sellaite (MgF2), As on the F site (AsF) by DD-RSH-CAM (remark: this charge state isn't settled) -> shortest As–Mg separation, defect charge -2 2.36 angstrom, As dopant offset from the lattice site at q = -2 1.10 angstrom